{"compound": "ordered Ga0.5Al0.5BP2", "space_group": "Amm2", "system": "-1% biaxial strain in the (001) plane", "method": "DFT-HSE06", "volume per atom [Å³/atom]": 15.5}